Computed values

r2SCAN gives thallium gallium telluride (space group I4/mcm, #140) a density ρ of 6.92 g/cm^3, a decomposition energy (negative if stable) of -68 meV/atom and a cohesive energy of 2.82 eV per atom.

r2SCAN predicts that AlB2-type chromium diboride (space group P6/mmm, #191) has a density ρ of 5.21 g/cm^3, a decomposition energy (negative if stable) of -12 meV/atom, a cohesive energy of 5.64 eV per atom and a density of states at the Fermi energy of 0.37 per eV per atom. Experiment gives CrB2 (P6/mmm) a density of 5.2 g/cm³.

r2SCAN predicts that Fe₃Co₄In (space group P4/mmm, #123) has a modulus of rigidity of 102 GPa and a Young's modulus E of 258 GPa.

r2SCAN+rVV10 gives Li₂ZnSnTe₄ (space group I4̄, #82) a net magnetization of 0.00 μB/atom.

the RPA on formation and cohesion (on r2SCAN's orbitals) predicts that BaSn₃ (space group I4/mmm, #139) (remark: from white Sn) has a RPA formation energy of -0.531 eV per atom. In experiments on BaSn3 (P63/mmc), the formation enthalpy is -194.6 kJ/mol.

r2SCAN gives Sc₂TiO₅ (space group Cmc2₁, #36) a calculated V(dE_g/dV) of -2.06 eV, a hydrostatic pressure coefficient of Eg of 12.0 meV per GPa and a calculated hydrostatic deformation potential of the lowest direct gap (dE_g^dir/dlnV) of -2.05 eV.

r2SCAN predicts that YNb2O5N (space group P21/c) has a net magnetization of 0.00 μB/atom.

r2SCAN+DMFT at 600 K with a fixed double counting, paramagnetic gives Ti₅Ga₂C₃ (space group R3̄m, #166) a paramagnetic DMFT band gap of 0.0 eV, a ratio of the DMFT effective mass to the band mass of 1.11 and a DMFT instantaneous local magnetic moment of 1.531 Bohr magnetons.

diffusion Monte Carlo on cohesion (with LDA's fixed nodes) gives Ba₃As₁₄ (space group P2₁/c, #14) an atomisation energy per atom calculated with diffusion QMC of 3.23 eV per atom.

r2SCAN gives the (110) surface of Cu7Ge (space group Fm-3m) a work function φ of 4.43 eV.

r2SCAN gives the (130) Sc₃Ni₂Zn₃ surface (space group Cmcm, #63) (spin polarisation off) a work function φ of 3.76 eV.

r2SCAN gives the (112) Fe₁₃Rh₃ surface (space group P4/mmm, #123) a γ_surf of 2.56 J m-2.

r2SCAN+rVV10 gives the (001) silver(II) hexafluoroantimonate surface (space group P1̄, #2) a γ_surf of 0.14 J m-2.

HSE06 gives Mg2SeS (space group R-3m) a calculated minimum vertical gap between the valence and conduction bands of 3.74 eV.

r2SCAN predicts that Ta₂MnFe₃ (space group P6₃/mmc, #194) has a largest site-resolved magnetic moment of 2.60 Bohr magnetons, a magnetization of 0.30 T, an abs((N_↑ − N_↓)/(N_↑ + N_↓)) at EF of 1 % and a min(E_non-FM) − EFM of -25.4 meV per magnetic atom.

r2SCAN gives the (100) BaPt₂As₂ surface (space group P4/nmm, #129) a γ_surf of 0.58 J m-2.

r2SCAN gives the (112̄0) zirconium monotelluride surface (space group P6̄m2, #187) a γ_surf of 1.10 J m-2.

r2SCAN predicts that Ca3MgTe4 (space group Cmmm) has a modulus of rigidity of 27 GPa and a Young's modulus E of 66 GPa.

r2SCAN gives Ra₃SrN₂F₂ (space group Cm, #8) a calculated V(dE_g/dV) of -4.13 eV, a hydrostatic pressure coefficient of Eg of 88.6 meV per GPa and a calculated hydrostatic deformation potential of the lowest direct gap (dE_g^dir/dlnV) of -3.99 eV.

r2SCAN gives the (310) Zr₅S₂ surface (space group C2/c, #15) a work function φ of 3.43 eV.

r2SCAN gives CuGa₃P₂Se₂ (space group C2, #5) a bulk modulus of 76 GPa.

r2SCAN predicts that the (001) surface of FeGaGe (space group Fddd) has a γ_surf of 0.88 J m-2.

r2SCAN predicts that SrBe₂N₂ (space group I4/mcm, #140) has a calculated Eg of 2.34 eV.

r2SCAN gives La₂CoSi (space group P2₁/m, #11) a density ρ of 5.99 g/cm^3, a decomposition energy (negative if stable) of 89 meV/atom, a cohesive energy of 4.71 eV per atom and a density of states at the Fermi energy of 0.81 per eV per atom.

r2SCAN+U predicts that In₃VO₆ (space group R3̄, #148) (remark: the magnetic order is undecided) has a largest site-resolved magnetic moment of 1.57 Bohr magnetons, a magnetization of 0.19 T and a min(E_non-FM) − EFM of 0.4 meV per magnetic atom.

the RPA on the volume (on PBEsol's orbitals) gives KNaCl₂ (space group R3̄m, #166) an equilibrium volume V0 within the random phase approximation (RPA) of 26.16 Å³/atom.

r2SCAN+rVV10 predicts that Ag₂MgSiSe₄ (space group I4̄2m, #121) has an E_f of -0.57 eV per atom.

r2SCAN gives the (011̄5) Ga₂Zr₅N₃ surface (space group R3̄m, #166) a work function φ of 3.54 eV.

HSE06 gives BaBi₆V₄O₂₀ (space group P1̄, #2) a net magnetization of 0.00 μB/atom.

HSE06 gives RaLa₂Sc₂O₇ (space group P4₂/mnm, #136) a modulus of elasticity (HSE06) of 190 GPa, an elastic shear modulus μ at the HSE06 level of 75 GPa and a bulk modulus of 140 GPa.

r2SCAN+rVV10 gives V₃Te (space group Pm3̄n, #223) an E_f of -0.22 eV per atom.

r2SCAN gives the (111) mercury(II) molybdate surface (space group C2/c, #15) a γ_surf of 0.31 J m-2.